DFT results

CaPbS2 (P4/mmm) by PET-OMAD-S (machine-learned potential) -> lowest optical phonon at the zone centre (negative if imaginary) 65.69 cm⁻¹